DFT results

Calculations on copper silver sulfide (AgCuS) (Cmcm) with r2SCAN+rVV10 yield a calculated density of 6.35 g/cm^3 and a cohesive energy per atom of 3.62 eV per atom. In experiments on AgCuS (Cmcm), the density is 6.26 g/cm³ (stromeyerite, calculated from X-ray cell). With r2SCAN+rVV10, we obtain for CGaGeO<sub>6</sub> (P2<sub>1</sub>/c) a calculated density of 3.54 g/cm^3, an E<sub>compound</sub> − E<sub>competing</sub> phases of 106 meV atom⁻¹ and a cohesive energy per atom of 5.13 eV per atom. Calculations on Al<sub>2</sub>B<sub>6</sub>Fe<sub>21</sub> (Fm-3m) with DFT (r2SCAN) yield a calculated density of 7.05 g/cm^3, an E<sub>compound</sub> − E<sub>competing</sub> phases of 44 meV atom⁻¹, a cohesive energy per atom of 5.07 eV per atom and an electronic density of states at the Fermi level N(E<sub>F</sub>) of 0.60 per eV per atom. Calculations on Fe<sub>2</sub>MoO<sub>6</sub> (P6<sub>3</sub>/m) with r2SCAN+U yield a calculated density of 4.13 g/cm^3 and an E<sub>compound</sub> − E<sub>competing</sub> phases of 104 meV atom⁻¹. Calculations on Ca<sub>2</sub>O<sub>3</sub>Zr (R-3) with DFT (r2SCAN) yield a calculated density of 4.44 g/cm^3, an E<sub>compound</sub> − E<sub>competing</sub> phases of 103 meV atom⁻¹ and a cohesive energy per atom of 6.08 eV per atom. With DFT (r2SCAN), we obtain for Co<sub>2</sub>MgSc<sub>3</sub> (P4/mmm) a calculated density of 4.17 g/cm^3, an E<sub>compound</sub> − E<sub>competing</sub> phases of -5 meV atom⁻¹, a cohesive energy per atom of 4.13 eV per atom and an electronic density of states at the Fermi level N(E<sub>F</sub>) of 0.34 per eV per atom. With DFT (r2SCAN), we obtain for Mn<sub>2</sub>Pd (I4/mmm) a calculated density of 8.05 g/cm^3, a cohesive energy per atom of 3.86 eV per atom and an electronic density of states at the Fermi level N(E<sub>F</sub>) of 0.67 per eV per atom. With DFT (r2SCAN), we obtain for MgAl2GeO6 (R-3) a calculated density of 4.52 g/cm^3 and a cohesive energy per atom of 5.74 eV per atom. Calculations on BiGeS<sub>4</sub> (P2/c) with r2SCAN+rVV10 yield a calculated density of 4.45 g/cm^3, an E<sub>compound</sub> − E<sub>competing</sub> phases of 34 meV atom⁻¹ and a cohesive energy per atom of 3.51 eV per atom. With r2SCAN+rVV10, we obtain for Bi<sub>2</sub>NbO<sub>5</sub> (P2<sub>1</sub>/c) a calculated density of 8.13 g/cm^3, an E<sub>compound</sub> − E<sub>competing</sub> phases of 111 meV atom⁻¹ and a cohesive energy per atom of 5.20 eV per atom. With DFT (r2SCAN), we obtain for RbNaRuO4 (Pnna) a calculated density of 4.29 g/cm^3, an E<sub>compound</sub> − E<sub>competing</sub> phases of 12 meV atom⁻¹ and a cohesive energy per atom of 4.23 eV per atom. Calculations on GeTiV (I4/mmm) with revTPSS yield a calculated density of 6.44 g/cm^3 and an electronic density of states at the Fermi level N(E<sub>F</sub>) of 0.53 per eV per atom. Calculations on GeS<sub>5</sub> (P1) with r2SCAN+rVV10 yield a calculated density of 2.50 g/cm^3 and a cohesive energy per atom of 3.38 eV per atom. With r2SCAN+rVV10, we obtain for C<sub>2</sub>PtRb<sub>2</sub> (P-3m1) a calculated density of 5.05 g/cm^3 and a cohesive energy per atom of 4.77 eV per atom. Calculations on CrF<sub>6</sub>Hf (I4/mmm) with DFT (r2SCAN) yield a calculated density of 4.15 g/cm^3, an E<sub>compound</sub> − E<sub>competing</sub> phases of 53 meV atom⁻¹ and a cohesive energy per atom of 5.42 eV per atom. With DFT (r2SCAN), we obtain for BiCu<sub>3</sub>Fe<sub>4</sub>O<sub>12</sub> (R-3) a calculated density of 6.86 g/cm^3, an E<sub>compound</sub> − E<sub>competing</sub> phases of 16 meV atom⁻¹ and a cohesive energy per atom of 4.57 eV per atom.